DFT results

formula; system; functional; remark; result
InGaZnO4 (amorphous); O atom (bonded to 2 Ga and 1 Zn at 1.83 to 1.94 Å), undefected host, quenched structure no. 5; HSE06 on r²SCAN geometries; "such values missed their lab check; a learned potential made the glass"; C_Q(¹⁷O) 5.31 MHz
amorphous Ga2O3; "O atom (bonded to 3 Ga; 3.39 Å from the defect) at interstitial H (charge +1; as a hydroxyl; nearest metals Ga at 2.4 Å, Ga at 2.5 Å, Ga at 2.6 Å, Ga at 2.7 Å and Ga at 3.2 Å)"; LAK on r²SCAN geometries; "such values missed their lab check; a learned potential made the glass"; C_Q(¹⁷O) 4.23 MHz
amorphous oxide with a metal composition of In:Ga:Zn = 1:3:2; "O atom (bonded to 2 Ga and 1 Zn; to 2 Ga and 2 Zn without the defect; 2.54 Å from the defect) at interstitial H (charge -1; as H on metal; nearest metals Ga at 1.6 Å, Ga at 2.4 Å, Zn at 2.4 Å, Ga at 2.8 Å and Zn at 2.9 Å)"; LAK on r²SCAN geometries; "such values missed their lab check; a learned potential made the glass; usually not the lowest form at this charge; includes a lasting rearrangement of the glass"; C_Q(¹⁷O) 5.10 MHz
amorphous oxide with a metal composition of In:Ga:Zn = 5:1:6; "O atom (bonded to 1 In and 3 Zn; 3.60 Å from the defect) at interstitial H (charge +1; as a hydroxyl; nearest metals Zn at 2.5 Å, Zn at 2.6 Å, In at 2.6 Å, In at 2.6 Å and In at 2.8 Å)"; HSE06 on r²SCAN geometries; "such values missed their lab check; a learned potential made the glass"; C_Q(¹⁷O) -2.90 MHz
amorphous oxide with a metal composition of In:Ga:Zn = 3:1:2; "O atom (bonded to 2 In and 1 Zn; to 3 In and 1 Zn without the defect; 2.50 Å from the defect) at an O vacancy holding one H (charge +1; as H on metal; the missing O was bonded to 3 In; nearest metals In at 2.1 Å, In at 2.2 Å, In at 2.6 Å, Zn at 3.3 Å and Zn at 3.5 Å)"; LAK on r²SCAN geometries; "such values missed their lab check; a learned potential made the glass"; C_Q(¹⁷O) 5.27 MHz
amorphous oxide with a metal composition of In:Ga:Zn = 1:3:6; "O atom (bonded to 1 In, 1 Ga and 1 Zn; 2.90 Å from the defect) at an O vacancy (charge 0; the missing O was bonded to 1 Ga and 3 Zn; nearest metals Zn at 1.5 Å, Ga at 1.5 Å, Zn at 2.0 Å, Zn at 2.3 Å and Zn at 3.4 Å)"; LAK on r²SCAN geometries; "such values missed their lab check; a learned potential made the glass"; C_Q(¹⁷O) 5.25 MHz
amorphous oxide with a metal composition of In:Ga:Zn = 4:1:1; O atom (bonded to 3 In and 1 Zn at 2.02 to 2.25 Å), undefected host, quenched structure no. 4; r²SCAN; "such values missed their lab check; a learned potential made the glass"; "C_Q(¹⁷O) 1.50 MHz; quadrupole asymmetry parameter η 0.64"
amorphous oxide with a metal composition of In:Ga:Zn = 1:2:1; "O atom (bonded to 2 In and 1 Zn; 2.61 Å from the defect) at interstitial H (charge +1; as a hydroxyl; nearest metals Zn at 2.5 Å, Zn at 2.5 Å, Zn at 2.5 Å, Ga at 3.2 Å and Ga at 3.2 Å)"; r²SCAN; "such values missed their lab check; a learned potential made the glass"; "C_Q(¹⁷O) 5.70 MHz; quadrupole asymmetry parameter η 0.15"
amorphous oxide with a metal composition of In:Ga:Zn = 1:1:2; "O atom (bonded to 3 In and 1 Ga; to 3 In and 1 Zn without the defect; 3.89 Å from the defect) at an O vacancy holding one H (charge -1; as H on metal; the missing O was bonded to 1 In, 1 Ga and 2 Zn; nearest metals Zn at 2.1 Å, In at 2.3 Å, Zn at 2.3 Å, Ga at 2.5 Å and Ga at 3.4 Å)"; LAK on r²SCAN geometries; "such values missed their lab check; a learned potential made the glass; metals trap two of the electrons, and in HSE06 such forms are almost never as stable as charge +1; includes a lasting rearrangement of the glass"; C_Q(¹⁷O) 2.27 MHz
In2O3 (amorphous); "O atom (neighbours In at 2.07 Å (which has 4 O), In at 2.13 Å (5 O), In at 2.16 Å (5 O); 2.73 Å from the defect) at an O vacancy holding two H (charge 0; as two H on metals; the missing O was bonded to 4 In; nearest metals In at 2.0 Å, In at 2.1 Å, In at 2.9 Å, In at 3.2 Å and In at 3.6 Å)"; HSE06 on r²SCAN geometries; "such values missed their lab check; a learned potential made the glass; the structure isn't a minimum in HSE06"; "C_Q(¹⁷O) 5.79 MHz; quadrupole asymmetry parameter η 0.39"
amorphous In-Zn oxide (In:Zn = 1:1); "O atom (bonded to 1 In and 3 Zn; 2.96 Å from the defect) at interstitial H (charge -1; as H on metal; nearest metals Zn at 1.7 Å, In at 1.8 Å, Zn at 2.7 Å, Zn at 2.8 Å and Zn at 2.8 Å)"; HSE06 on r²SCAN geometries; "such values missed their lab check; a learned potential made the glass; usually not the lowest form at this charge"; C_Q(¹⁷O) 2.61 MHz
amorphous oxide with a metal composition of In:Ga:Zn = 2:3:1; O atom (bonded to 2 In and 2 Ga at 1.85 to 2.28 Å), undefected host, quenched structure no. 2; r²SCAN with semicore states; "such values missed their lab check; a learned potential made the glass; the sign means little, as η is near 1"; C_Q(¹⁷O) -2.31 MHz
amorphous In-Zn oxide (In:Zn = 1:2); "O atom (bonded to 3 Zn; to 1 In and 3 Zn without the defect; 2.94 Å from the defect) at an O vacancy holding one H (charge +1; as H on metal; the missing O was bonded to 1 In and 2 Zn; nearest metals Zn at 1.9 Å, In at 2.0 Å, Zn at 2.0 Å, In at 3.2 Å and Zn at 3.3 Å)"; r²SCAN; "such values missed their lab check; a learned potential made the glass"; "C_Q(¹⁷O) 3.47 MHz; quadrupole asymmetry parameter η 0.17"
amorphous indium zinc oxide with an atomic In:Zn ratio of 2:1; "O atom (bonded to 1 In and 3 Zn; 2.49 Å from the defect) at an O vacancy (charge +2; the missing O was bonded to 1 In and 3 Zn; nearest metals Zn at 2.0 Å, Zn at 2.0 Å, Zn at 2.3 Å, In at 2.7 Å and In at 3.3 Å)"; r²SCAN; "such values missed their lab check; a learned potential made the glass"; "C_Q(¹⁷O) 2.52 MHz; quadrupole asymmetry parameter η 0.64"
amorphous oxide with a metal composition of In:Ga:Zn = 3:1:1; "O atom (bonded to 2 In and 1 Zn; 3.77 Å from the defect) at an O vacancy (charge 0; the missing O was bonded to 2 In and 1 Zn; nearest metals In at 1.3 Å, In at 2.2 Å, Zn at 2.8 Å, Ga at 3.2 Å and In at 3.5 Å)"; LAK on r²SCAN geometries; "such values missed their lab check; a learned potential made the glass; includes a lasting rearrangement of the glass"; C_Q(¹⁷O) 4.02 MHz
amorphous In-Ga-Zn oxide (In:Ga:Zn = 2:1:1); "O atom (bonded to 1 In, 1 Ga and 1 Zn; 2.99 Å from the defect) at an O vacancy holding one H (charge +1; as H on metal; the missing O was bonded to 1 In, 1 Ga and 1 Zn; nearest metals Zn at 1.7 Å, In at 2.1 Å, Ga at 2.5 Å, Ga at 3.0 Å and Zn at 3.6 Å)"; LAK on r²SCAN geometries; "such values missed their lab check; a learned potential made the glass; includes a lasting rearrangement of the glass"; C_Q(¹⁷O) 3.67 MHz
amorphous indium zinc oxide with an atomic In:Zn ratio of 5:1; "O atom (bonded to 4 In; to 3 In and 1 Zn without the defect; 3.45 Å from the defect) at interstitial H (charge -1; as a hydroxyl; nearest metals Zn at 2.5 Å, In at 2.6 Å, In at 2.8 Å, In at 2.9 Å and In at 2.9 Å)"; LAK on r²SCAN geometries; "such values missed their lab check; a learned potential made the glass; it may ionize in a larger cell; metals trap two of the electrons, and in HSE06 such forms are almost never as stable as charge +1; includes a lasting rearrangement of the glass"; C_Q(¹⁷O) 2.20 MHz
amorphous In-Ga-Zn oxide (In:Ga:Zn = 1:4:1); "O atom (bonded to 3 Ga; 2.81 Å from the defect) at interstitial H (charge -1; as a hydroxyl; nearest metals Ga at 2.4 Å, Ga at 2.4 Å, Ga at 2.4 Å, Ga at 2.5 Å and Ga at 2.8 Å)"; HSE06 on r²SCAN geometries; "such values missed their lab check; a learned potential made the glass; it may ionize in a larger cell; metals trap two of the electrons, and in HSE06 such forms are almost never as stable as charge +1"; C_Q(¹⁷O) 4.20 MHz
amorphous oxide with a metal composition of In:Ga:Zn = 10:1:1; "O atom (bonded to 2 In, 1 Ga and 1 Zn; 2.52 Å from the defect) at interstitial H (charge -1; as a hydroxyl; nearest metals Zn at 2.3 Å, Ga at 2.4 Å, In at 2.6 Å, In at 2.6 Å and In at 2.9 Å)"; LAK on r²SCAN geometries; "such values missed their lab check; a learned potential made the glass; it may ionize in a larger cell; metals trap two of the electrons, and in HSE06 such forms are almost never as stable as charge +1; includes a lasting rearrangement of the glass"; C_Q(¹⁷O) 3.35 MHz
amorphous oxide with a metal composition of In:Ga:Zn = 4:2:3; "O atom (bonded to 2 Ga and 1 Zn; 2.62 Å from the defect) at an O vacancy (charge 0; the missing O was bonded to 2 In and 1 Ga; nearest metals Ga at 1.4 Å, In at 1.8 Å, In at 2.3 Å, Zn at 2.7 Å and Zn at 3.4 Å)"; r²SCAN; "such values missed their lab check; a learned potential made the glass"; "C_Q(¹⁷O) 3.06 MHz; quadrupole asymmetry parameter η 0.73"
amorphous In-Ga oxide (In:Ga = 3:1); "O atom (bonded to 1 In and 2 Ga; 3.43 Å from the defect) at interstitial H (charge +1; as a hydroxyl; nearest metals In at 2.4 Å, Ga at 2.7 Å, In at 2.7 Å, In at 2.8 Å and In at 2.9 Å)"; LAK on r²SCAN geometries; "such values missed their lab check; a learned potential made the glass"; C_Q(¹⁷O) 2.96 MHz
amorphous gallium zinc oxide with an atomic Ga:Zn ratio of 1:1; "O atom (bonded to 2 Ga and 1 Zn; 1.76 Å from the defect) at interstitial H (charge -1; as a hydroxyl; nearest metals Ga at 2.4 Å, Ga at 2.5 Å, Zn at 2.5 Å, Ga at 2.7 Å and Ga at 2.9 Å)"; r²SCAN; "such values missed their lab check; a learned potential made the glass; metals trap two of the electrons, and in HSE06 such forms are almost never as stable as charge +1; includes a lasting rearrangement of the glass"; "C_Q(¹⁷O) -3.68 MHz; quadrupole asymmetry parameter η 0.86"